First-principles data

* ScCoGe (space group Pnma): r2SCAN meta-GGA ρ 6.34 g cm⁻³, decomposition energy (negative if stable) -41 meV per atom, cohesive energy 4.90 eV/atom, electronic DOS g(EF) 0.29 per eV per atom
* Cd4Se3S (space group Pmm2): r2SCAN+rVV10 κph,a (300 K, r2SCAN BTE) 5.99 W/(m·K), BTE-calculated b-direction phonon thermal conductivity κph at 300 K in r2SCAN 5.03 W/(m·K), κL along c at 300 K (r2SCAN-BTE) 5.65 W/(m·K), cutoff MFP giving half of the total lattice thermal conductivity at 300 K by the BTE with the r2SCAN meta-GGA 138.4 nm, mean κ_lat at 300 K with no phonon–isotope scattering (r2SCAN phonon BTE) 5.66 W/(m·K), proportion of heat-carrying phonon scattering due to four-phonon interactions in an r2SCAN BTE calculation at 300 K 42.3 %
* TiSnO4 (space group P-421m): HSE06 hybrid DFT ΔHf -2.40 eV/atom
* Cu5Ge (space group R32): r2SCAN meta-GGA ratio of the second-largest to the largest principal plasma energy 0.98, solar absorption efficiency of a flat surface 25 %, visible light transmittance of a film 10 nm thick 28 %, LSPR quality factor −ε′/ε″ (λ = 633 nm) 1.14, optical reflectivity at a wavelength of 633 nm 74 %, polarization contrast in reflectance at 633 nm 3 points
* SrScSi4N7 (space group P63mc): r2SCAN meta-GGA ΔHf -1.51 eV/atom
* barium tritelluride (space group P-421m): r2SCAN, without spin-orbit coupling, averaged at 300 K, over all directions avg. mh* 1.603 mₑ
* SrRh2Ga3 (space group Cmcm): isotropic Eliashberg theory in r2SCAN superconducting critical temperature Tc from the isotropic Eliashberg equations 0.1 K
* CsHg3Bi (space group I4mm), (211)-oriented surface: r2SCAN+rVV10 surface energy per unit area 0.37 J m⁻²
* MnTaO4 (space group P21/c): r2SCAN meta-GGA compression modulus 212 GPa
* BeSnAsP (space group Cc): Boltzmann equation in the hybrid HSE06 off-diagonal share of the lattice thermal conductivity at 300 K in an HSE06 BTE calculation 0.10 %, κL anisotropy (max/min) at 300 K from the HSE06 phonon BTE 1.12, lowest directional lattice thermal conductivity at 300 K from the Boltzmann transport equation with HSE06 28.89 W/(m·K), mean frequency-normalised phonon linewidth at 300 K from HSE06 Boltzmann transport 0.37 %, average lattice thermal conductivity at 300 K (HSE06) 30.9 W/(m·K)
* Pt2AuZn4 (space group R-3m): r2SCAN meta-GGA ΔHf -0.42 eV/atom
* indium monosulfide (space group Pnnm): TASK calculated TASK lowest direct band gap minus fundamental band gap 0.30 eV
* W5Si3N (space group P63/mcm): r2SCAN meta-GGA net magnetic moment μ 0.00 μB per atom
* CaLaMnTaO6 (space group Pc): r2SCAN+U shear modulus G 66.3 GPa, elastic modulus (E) 174 GPa
* lanthanum tritelluride (space group Cmcm): r2SCAN+D4 cell volume per atom 32.6 Å³ per atom
* SrN2 (space group I4/mmm): DFT-LDA ΔHf -0.85 eV/atom